Calculated properties

r2SCAN+rVV10 run on Cd0.257Pb0.743Se (Fm-3m), randomly mixed alloy finished: volume = 27 Å³/atom
r2SCAN+U run on rhombohedral lanthanum cobalt manganite finished: volume = 12 Å³/atom
r2SCAN+U run on Ge0.375V0.625O2 (P4_2/mnm), randomly mixed alloy finished: volume = 10 Å³/atom
r²SCAN run on Ca0.25Ba0.75Al4 (I4/mmm), randomly mixed alloy finished: volume = 23 Å³/atom
r²SCAN run on ZrS0.5O1.5 (P2_1/c), randomly mixed alloy (remark: The cell didn't keep the structure that is given, since its atoms moved up to 1.5 Å from their sites, so its values are those of a distorted form) finished: volume = 14 Å³/atom
r²SCAN run on Ti0.75Mn0.25B (Pnma), randomly mixed alloy finished: volume = 10 Å³/atom
r²SCAN run on Fe0.75Ti0.25Pt3 (Pm-3m), random alloy finished: volume = 15 Å³/atom
r2SCAN+rVV10 run on CdSnP1.5As0.5 (I-42d), randomly mixed alloy finished: volume = 26 Å³/atom